DFT results

## reactant complex (RC) for the ligand-exchange reaction RhF₆ + AlH₃ → RhHF₅ + AlH₂F in the gas phase, on the quartet potential energy surface
ωB97X-D3(BJ) results
entropy relative to the separated reactants at 298 K and 1 bar: -113.5 J/(mol K)
r(F–Al) for the extra bond linking the two reactants: 1.78 angstrom
Mayer bond order of the additional F–Al bond between the two reactants: 0.71
total Hirshfeld charge of the reactant 1 fragment: -0.52 e
excess of spin-up over spin-down electrons on the first reactant's atoms: 1.05

## product complex of the gas-phase ligand exchange Ru(CH3)Cp(CO)2 + AlH3 → RuHCp(CO)2 + AlH2(CH3), multiplicity = 1
ωB97X-D3(BJ) results
entropy relative to the separated reactants at 298 K and 1 bar: -137.3 J/(mol K)
r(Ru–Al) for the extra bond linking the two reactants: 2.94 angstrom
Mayer bond order of the additional Ru–Al bond between the two reactants: 0.21
total Hirshfeld charge of the reactant 1 fragment: 0.17 e

## reactant complex of the gas-phase protolysis Cu(acac)2 + HCl → Cu(acac)Cl + Hacac, doublet; Hacac: acetylacetone (enol), acac: acetylacetonate
ωB97X-D3(BJ) results
entropy relative to the separated reactants at 298 K and 1 bar: -114.3 J/(mol K)
total Hirshfeld charge of the reactant 1 fragment: 0.08 e
excess of spin-up over spin-down electrons on the first reactant's atoms: 1.00

## reactant complex (RC) of the protolysis PtCl₂(CO)₂(g) + CH₃OH(g) → Pt(CH₃O)Cl(CO)₂(g) + HCl(g), multiplicity = 1
ωB97X-D3(BJ) results
entropy relative to the separated reactants at 298 K and 1 bar: -132.7 J/(mol K)
total Hirshfeld charge of the reactant 1 fragment: 0.02 e

## intermediate in the gas-phase exchange of ligands between NbI₅ and BH₃ to give NbHI₄ and BH₂I, spin multiplicity 1, containing both the breaking and the forming bonds
ωB97X-D3(BJ) results
entropy relative to the separated reactants at 298 K and 1 bar: -152.3 J/(mol K)
r(Nb–B) for the extra bond linking the two reactants: 2.77 angstrom
Mayer bond order of the additional Nb–B bond between the two reactants: 0.22
total Hirshfeld charge of the reactant 1 fragment: 0.26 e

## CH₃CH₂SH···Si(O)(OSiH₃)₂ reactant complex on the gas-phase reaction path to Si(OH)(OSiH₃)₂(SCH₂CH₃), singlet; second reactant: a molecular model of a silanone, which is an Si=O; surface modeled: silica
ωB97X-D3(BJ) results
entropy relative to the separated reactants at 298 K and 1 bar: -180.1 J/(mol K)
total Hirshfeld charge of the reactant 1 fragment: 0.40 e

## reactant complex of the gas-phase ligand exchange Ni(acac)2 + AlCl3 → Ni(acac)Cl + Al(acac)Cl2, triplet; acac: acetylacetonate
ωB97X-D3(BJ) results
remark: a ground state's spin is unsure
entropy relative to the separated reactants at 298 K and 1 bar: -183.3 J/(mol K)

## reactant complex of the gas-phase ligand exchange Pt(acac)2 + BH3 → PtH(acac) + BH2OC(CH3)(CHC(CH3)(O)), singlet; acac: acetylacetonate
ωB97X-D3(BJ) results
entropy relative to the separated reactants at 298 K and 1 bar: -132.7 J/(mol K)
r(C–B) for the extra bond linking the two reactants: 1.83 angstrom
Mayer bond order of the additional C–B bond between the two reactants: 0.56
total Hirshfeld charge of the reactant 1 fragment: 0.39 e

## product complex of the gas-phase reaction Ru(EtCp)(dmpd) + Si(NH2)4 → Ru(NHSi(NH2)3)(EtCp) + Hdmpd, singlet; second reactant: a molecular model of an amino group; surface modeled: silicon nitride; Hdmpd: 2,4-dimethyl-1,3-pentadiene, dmpd: 2,4-dimethylpentadienyl
ωB97X-D3(BJ) results
entropy relative to the separated reactants at 298 K and 1 bar: -181.0 J/(mol K)
total Hirshfeld charge of the reactant 1 fragment: 0.29 e

## reactant complex of the gas-phase ligand exchange Mo(CH2CHCH2)Cp(CO)2 + AlH3 → MoHCp(CO)2 + AlH2(CH2CHCH2), multiplicity = 1
ωB97X-D3(BJ) results
entropy relative to the separated reactants at 298 K and 1 bar: -137.1 J/(mol K)
r(O–Al) for the extra bond linking the two reactants: 2.03 angstrom
Mayer bond order of the additional O–Al bond between the two reactants: 0.39
total Hirshfeld charge of the reactant 1 fragment: 0.28 e

## reactant complex (RC) for CH₃CH₂OH + SiCl(OSiH₃)₃ → HCl + Si(OSiH₃)₃(OCH₂CH₃) in the gas phase, singlet; second reactant: a molecular model of a chloride; surface modeled: silica
ωB97X-D3(BJ) results
entropy relative to the separated reactants at 298 K and 1 bar: -185.9 J/(mol K)
total Hirshfeld charge of the reactant 1 fragment: 0.13 e

## reactant complex of the gas-phase abstraction Ir(EtCp)(cod) + H → Ir(cyclo[C(CHCH3)CHCHCHCH])(cod) + H2, doublet; cod: 1,5-cyclooctadiene
ωB97X-D3(BJ) results
entropy relative to the separated reactants at 298 K and 1 bar: -66.9 J/(mol K)
total Hirshfeld charge of the reactant 1 fragment: -0.02 e
excess of spin-up over spin-down electrons on the first reactant's atoms: 0.03

## post-abstraction complex for PtF₆ + SiH₃ → PtF₅ + SiH₃F (gas phase), multiplicity: doublet
ωB97X-D3(BJ) results
entropy relative to the separated reactants at 298 K and 1 bar: -129.3 J/(mol K)
total Hirshfeld charge of the reactant 1 fragment: -0.31 e
excess of spin-up over spin-down electrons on the first reactant's atoms: 1.00

## reactant complex of the gas-phase reaction Hf(CH3O)3Cp + C6H5OH → Hf(OC6H5)(CH3O)2Cp + CH3OH, singlet; second reactant: a molecular model of a phenolic hydroxyl; surface modeled: an oxidised carbon mask, or a resist
ωB97X-D3(BJ) results
entropy relative to the separated reactants at 298 K and 1 bar: -196.9 J/(mol K)
total Hirshfeld charge of the reactant 1 fragment: 0.06 e

## intermediate in the oxidative addition reaction Co(CO)₂(NO) + Si₂H₆ → Co(SiH₃)₂(CO)₂(NO) in the gas phase, spin multiplicity 1, containing both the breaking and the forming bonds
ωB97X-D3(BJ) results
remark: spin-contaminated
entropy relative to the separated reactants at 298 K and 1 bar: -178.0 J/(mol K)
total Hirshfeld charge of the reactant 1 fragment: 0.08 e
magnitude of the net spin population on the first reactant's atoms: 0.00

## an intermediate of the gas-phase ligand exchange TaCl5 + Al(CH3)3 → Ta(CH3)Cl4 + Al(CH3)2Cl, singlet, with both the old and the new bonds
ωB97X-D3(BJ) results
entropy relative to the separated reactants at 298 K and 1 bar: -185.6 J/(mol K)
total Hirshfeld charge of the reactant 1 fragment: 0.01 e

## product complex of the gas-phase protolysis RhCp(CO)2 + N2H4 → Rh(NH2NH)(CO)2 + CpH, multiplicity = 1
ωB97X-D3(BJ) results
entropy relative to the separated reactants at 298 K and 1 bar: -144.0 J/(mol K)
total Hirshfeld charge of the reactant 1 fragment: 0.02 e

## reactant complex of the gas-phase reaction MoH2Cp2 + HOSiH2OSiH2OH → MoH(OSiH2OSiH2OH)Cp2 + H2, singlet; path: proton relay through the neighboring OH; second reactant: a molecular model of a pair of neighbouring silanols; surface modeled: silica
ωB97X-D3(BJ) results
entropy relative to the separated reactants at 298 K and 1 bar: -185.4 J/(mol K)
total Hirshfeld charge of the reactant 1 fragment: 0.20 e

## reactant complex of the gas-phase ligand exchange IrCp(CO)2 + AlCl3 → IrCl(CO)2 + AlCpCl2, multiplicity = 1
ωB97X-D3(BJ) results
entropy relative to the separated reactants at 298 K and 1 bar: -186.1 J/(mol K)
r(Ir–Al) for the extra bond linking the two reactants: 2.54 angstrom
Mayer bond order of the additional Ir–Al bond between the two reactants: 0.56
total Hirshfeld charge of the reactant 1 fragment: 0.50 e

## reactant complex for HfCl₄ + Si(OH)(OSiH₃)₃ → Hf(OSi(OSiH₃)₃)Cl₃ + HCl in the gas phase, singlet; second reactant: a molecular model of a lone silanol; surface modeled: silica
ωB97X-D3(BJ) results
entropy relative to the separated reactants at 298 K and 1 bar: -220.4 J/(mol K)
r(Hf–O) for the extra bond linking the two reactants: 2.33 angstrom
Mayer bond order of the additional Hf–O bond between the two reactants: 0.27
total Hirshfeld charge of the reactant 1 fragment: -0.25 e

## reactant complex of the gas-phase oxidative addition Rh(C2H4)Cp + SiH2Cl2 → RhH(SiHCl2)(C2H4)Cp, multiplicity = 1
ωB97X-D3(BJ) results
entropy relative to the separated reactants at 298 K and 1 bar: -171.7 J/(mol K)
r(Rh–Cl) for the extra bond linking the two reactants: 2.41 angstrom
Mayer bond order of the additional Rh–Cl bond between the two reactants: 0.43
total Hirshfeld charge of the reactant 1 fragment: 0.06 e

## the reactant complex of the gas-phase reaction HfI4 + Si(NH2)4 → Hf(NHSi(NH2)3)I3 + HI, singlet; second reactant: a molecular model of an amino group; surface modeled: silicon nitride
ωB97X-D3(BJ) results
entropy relative to the separated reactants at 298 K and 1 bar: -179.4 J/(mol K)
r(Hf–N) for the extra bond linking the two reactants: 2.36 angstrom
Mayer bond order of the additional Hf–N bond between the two reactants: 0.46
total Hirshfeld charge of the reactant 1 fragment: -0.38 e

## product complex of the gas-phase reaction CH3CH2SH + Si(OH)3(Si(OH)3) → SiH(OH)3 + Si(OH)3(SCH2CH3), singlet; second reactant: a molecular model of an oxygen vacancy, which is an Si-Si bond; surface modeled: silica
ωB97X-D3(BJ) results
entropy relative to the separated reactants at 298 K and 1 bar: -182.0 J/(mol K)
total Hirshfeld charge of the reactant 1 fragment: -0.12 e

## the reactant complex of the gas-phase abstraction Al(N(CH3)2)3 + OH → Al(CH3NCH2)(N(CH3)2)2 + H2O, doublet
ωB97X-D3(BJ) results
entropy relative to the separated reactants at 298 K and 1 bar: -132.5 J/(mol K)
r(Al–O) for the extra bond linking the two reactants: 1.73 angstrom
Mayer bond order of the additional Al–O bond between the two reactants: 1.16
total Hirshfeld charge of the reactant 1 fragment: 0.28 e
excess of spin-up over spin-down electrons on the first reactant's atoms: 1.00